DFT results

mBEEF gives CrHgO2 (R-3m) (spins up-down-up-down) an average DOS within approximately ±0.4 eV of the Fermi level of 0.582 states/eV per atom, a maximum local spin moment of 2.443 Bohr magnetons and a magnetic energy difference ΔE vs. the FM-start calculation of 112.8 meV per Cr atom.
SCAN predicts that Al₂W₂O₇ (C2/m) has an average DOS within approximately ±0.4 eV of the Fermi level of 0.245 states/eV per atom.
MGGAC predicts that WTi2IrO8 (Cmm2) (+1.5% uniaxial strain along [001]) has an average DOS within approximately ±0.4 eV of the Fermi level of 0.253 states/eV per atom.
v2-sregTM predicts that VMoP₂ (P3̄m1) has an average DOS within approximately ±0.4 eV of the Fermi level of 0.526 states/eV per atom.
DFT (LDA) predicts that HfTa₂W₈ (C2/m) has an average DOS within approximately ±0.4 eV of the Fermi level of 0.519 states/eV per atom.
DFT-r2SCAN gives BaSrIrO₄ (Cmmm) (remark: doubtful: the cells may be in different spin or electronic states, so their differences needn't come from the stated change) an average DOS within approximately ±0.4 eV of the Fermi level of 0.451 states/eV per atom.
DFT-PBEsol predicts that Ca2MnRh3 (R-3m) has an average DOS within approximately ±0.4 eV of the Fermi level of 0.781 states/eV per atom and a maximum local spin moment of 3.168 Bohr magnetons.
DFT-PBEsol gives Ga9In3N2 (P-3m1) an average DOS within approximately ±0.4 eV of the Fermi level of 0.416 states/eV per atom.
DFT-PBEsol gives Y3Ag2Al7 (R-3m) an average DOS within approximately ±0.4 eV of the Fermi level of 0.374 states/eV per atom.
MGGAC gives Hg5Mg2Te7 (R-3m) (remark: doubtful) an average DOS within approximately ±0.4 eV of the Fermi level of 0.394 states/eV per atom.
DFT-r2SCAN predicts that ordered Co₃Al₂.₅Ga₁.₅ (Pm) (Pm site ordering, fraction of unlike pairs = 75%) has an average DOS within approximately ±0.4 eV of the Fermi level of 0.667 states/eV per atom.
DFT-PBEsol gives InSn₂Sb₃ (Cm) an average DOS within approximately ±0.4 eV of the Fermi level of 0.337 states/eV per atom.
DFT-HSE06 gives ordered Hf₁.₅Ti₀.₅BiAs (P3m1) an average DOS within approximately ±0.4 eV of the Fermi level of 0.273 states/eV per atom.
DFT (LDA) gives Sc₅Ge₃ (P6₃/mcm) (ε_biax = -3% in the (0001) plane) (remark: doubtful: the average over energy may be far from the value at the Fermi level itself, and can even change the other way) an average DOS within approximately ±0.4 eV of the Fermi level of 0.642 states/eV per atom.
GFN1-xTB (tight binding) predicts that NbPt₄S₆Se₄ (P3m1) (+1.6% axial strain in the [112̄0] direction) has an average DOS within approximately ±0.4 eV of the Fermi level of 0.460 states/eV per atom.
DFT-r2SCAN predicts that NbMoSiC₃ (P3m1) (P3m1 site ordering, fraction of unlike pairs = 21%) (remark: doubtful: a label or description may not fit the structure that was computed) has an average DOS within approximately ±0.4 eV of the Fermi level of 0.456 states/eV per atom and a ΔE relative to the P3m1 ordered structure (14% unlike pairs) of 3.144 meV/atom.